Calculated properties

compound; symmetry; functional; remark; polycrystalline longitudinal elastic wave velocity v_l [km s⁻¹]; polycrystalline transverse sound velocity [km s⁻¹]; elastic-constant Debye temperature T_D [K]; experiment
MgLi2SiSe2S2; C2; r²SCAN; -; 4.964; 2.632; 313.7; -
AlGaPSb; Pm; r²SCAN; -; 5.373; 3.103; 353.5; -
SrPdIn2Ga2; Cmc21; HSE06; -; 3.603; 1.956; 230.0; -
Hf3ZrMo2Si4; Amm2; PBEsol; -; 6.015; 3.556; 461.4; -
Sr6ZrO8; Fm-3m; SOGGA11; -; 5.444; 3.224; 404.4; -
HfNbZr2Ti4As4; Amm2; PBEsol; -; 5.699; 3.050; 396.4; -
BaSrNiPtPb6; Amm2; PBEsol; -; 2.688; 1.148; 127.3; -
Fe4Pd3Ni; C2/m; PBEsol; -; 5.336; 2.516; 361.5; -
YScTi2V2Ir4; C222; PBEsol; doubtful: it relaxed to a cell whose proportions differ from the given one's by over 8%; 4.809; 2.143; 275.8; -
RuCo4Ni; Amm2; PBEsol; -; 6.446; 3.519; 527.1; -
magnesium polonide; F-43m; PET-MAD-S 1.6 (machine-learned potential); -; 2.952; 1.465; 147.4; -
MgCuP; F-43m; PET-OMat-S (machine-learned potential); -; 5.776; 3.207; 418.0; -
SnGe4CSi2; P1; PBEsol; -; 5.687; 3.330; 405.9; -
CoCu3Ni; Cm; PBEsol; -; 5.554; 2.816; 423.4; -
Pd3Tl2SeS; R3m; PBEsol; -; 3.061; 1.378; 171.1; -
Ni8Cu3; C2/m; PBEsol; -; 5.941; 3.087; 468.2; -
Cs2NaTiCl6; Fm-3m; PET-OMat-S (machine-learned potential); -; 3.343; 1.885; 202.2; -
Mo2W3Al; Cm; PBEsol; -; 5.519; 2.966; 396.5; -
MgLaAgIn; F-43m; PET-MAD-S 1.6 (machine-learned potential); -; 3.131; 1.042; 121.0; -
Ba3Sr2CaPd3Ag3; C2; PBEsol; -; 3.040; 1.627; 175.9; -
Ag10Zn2AsP; I4/mmm; PBEsol; -; 3.844; 1.691; 220.1; -
Sn2Si4GeC; Pm; PET-OMat-S (machine-learned potential); -; 5.449; 3.033; 362.7; -
rock-salt CoO; Fm-3m; PET-OMat-S (machine-learned potential); -; 6.348; 3.305; 513.4; longitudinal speed of sound 6.541 km/s (rock salt, single crystal, 295 K, Hill average from single-crystal constants, ultrasonic pulse), transverse speed of sound 3.32 km/s (293 K), Debye temperature 514 K (NaCl structure, from elastic constants, from measured elastic constants)
MnFe2Ge; F-43m; PET-OMat-S (machine-learned potential); -; 4.072; 2.404; 348.6; -